Simulation summary

compound & case & functional & remark & result \\
\hline
parallel two-layer stack with SnS$_{2}$ (AbC) below and PtSe$_{2}$ (AbC) above & sites labeled bottom to top, uppercase for anions and lowercase for cations, strained to the same lattice parameter & optB86b-vdW & not checked against measurements & theoretical band gap 0.34 eV \\
180° domain wall on (100) in polar orthorhombic (Pca21) HfO$_{2}$ & polar layers offset by ½ cell, tetragonal pattern unchanged, biaxial strain -3% in the plane normal to the polar axis & r2SCAN+rVV10 & not checked against measurements & theoretical band gap (of a single domain, on the supercell's k-mesh) 4.89 eV; theoretical band gap (with the walls, on the supercell's k-mesh) 4.83 eV; valence band edge relative to a single domain's 0.07 eV; conduction band edge relative to a single domain's 0.01 eV \\
B-doped wurtzite GaN with B on 25% of cation sites & stress-free, single Ga$_{36}$B$_{12}$N$_{48}$ special quasirandom structure, lowest-barrier path found without constraints for polarization reversal in 48 formula units & HSE06 on r2SCAN+rVV10 geometries & - & theoretical band gap (at the transition state) 3.79 eV \\
Gd-substituted polar orthorhombic HfO$_{2}$ with Gd on 12.5% of cation sites and 3.12% of the O sites vacant to compensate it & fully relaxed Hf$_{28}$Gd$_{4}$O$_{62}$ supercell, one special quasi-random structure & GGA-PBEsol & not checked against measurements; 4f levels left out & theoretical band gap (counting any defect levels) 3.81 eV \\
a 5-layer stack of BN in Ab Bc Ab Bc Ca stacking & sites lettered from the bottom, anions in capitals & r2SCAN+rVV10 & not checked against measurements & theoretical band gap 4.82 eV \\
rutile-phase TiO$_{2}$ containing 2 Nd in place of Ti and 1 vacant O site per 16 formula units & most stable configuration found, fully relaxed cell, P1 symmetry & HSE06 on r2SCAN+rVV10 geometries & not checked against measurements; the rutile cell is partly reconstructed; the rutile cell can't hold a distortion that may lower it; 4f levels left out & theoretical band gap 3.73 eV \\
polar Pca2₁ ZrO$_{2}$ with cation-site fractions of 6.25% La and 6.25% Ta & (001) film, 0% biaxial strain, one Zr$_{28}$La$_{2}$Ta$_{2}$O$_{64}$ SQS & HSE06 on r2SCAN+rVV10 geometries & not checked against measurements & theoretical band gap (counting any defect levels) 5.22 eV \\
perovskite SrTiO3 with 3 Ba for Sr in 4 formula units & lowest arrangement found, (111) film clamped to the lattice of SrRuO3, space group Pm & DD-PBE0 on r2SCAN+rVV10 geometries & not checked against measurements; for one orientation of the dopants & theoretical band gap 3.54 eV \\
polar orthorhombic (Pca21) HfO$_{2}$ with 12.5% Ce on the cation sites, the dopants filling adjacent cation planes in turn, normal to the a axis & fully relaxed Hf$_{28}$Ce$_{4}$O$_{64}$ supercell & HSE & not checked against measurements & theoretical band gap (counting any defect levels) 3.98 eV \\
tetragonal (P42/nmc) ZrO2 with Sn on 3.12% of the cation sites & stress-free, one quasi-random Zr31SnO64 cell & HSE06 on r2SCAN+rVV10 geometries & not checked against measurements & theoretical band gap (counting any defect levels) 5.75 eV \\
Sn-substituted wurtzite Zn$_{0.67}$Mg$_{0.33}$O (cation-site fraction 2.08%) with compensating cation vacancies (cation-site fraction 2.08%) & stress-free, single Zn$_{30}$Mg$_{16}$SnO$_{48}$ special quasirandom structure, collective polarization reversal through the hexagonal-BN-like intermediate & HSE06 on r2SCAN+rVV10 geometries & - & theoretical band gap (at the transition state) 3.42 eV \\
Hf$_{0.5}$Zr$_{0.5}$O$_{2}$ in the tetragonal P42/nmc phase with 9.38% germanium substitution on the cation sublattice & fully relaxed Zr$_{15}$Hf$_{14}$Ge$_{3}$O$_{64}$ supercell, one special quasi-random structure & r2SCAN+rVV10 & not checked against measurements & theoretical band gap (counting any defect levels) 4.71 eV \\
polar orthorhombic (Pca21) ZrO2 with uncompensated vacancies on 1.56% of the O sites & (001) film at +2% biaxial strain, Zr32O63 cell & HSE06 on r2SCAN+rVV10 geometries & not checked against measurements & theoretical band gap (counting any defect levels) 2.22 eV \\
perovskite CaTiO3 with 2 Zr for Ti in 8 formula units & one quasi-random cell, stress-free, space group P21 & HSE06 on r2SCAN+rVV10 geometries & not checked against measurements; functionals give different space groups & theoretical band gap 4.14 eV \\
Nd-substituted GaN in the layered hexagonal phase, kept flat, with Nd at 33.3% cation-site occupancy & fully relaxed Ga$_{32}$Nd$_{16}$N$_{48}$ supercell, one special quasi-random structure & r2SCAN+rVV10 & the same calculation in HSE06 missed its lab check; 4f levels left out & theoretical band gap (counting any defect levels) 1.33 eV \\
Sc-substituted GaN in the layered hexagonal phase, kept flat, with Sc at 33.3% cation-site occupancy & ε$_{xx}$ = ε$_{yy}$ = -3% referred to the wurtzite phase's (0001) plane, one SQS realization, Ga$_{32}$Sc$_{16}$N$_{48}$ & HSE06 on r2SCAN+rVV10 geometries & this method missed its lab check & theoretical band gap (counting any defect levels) 2.76 eV \\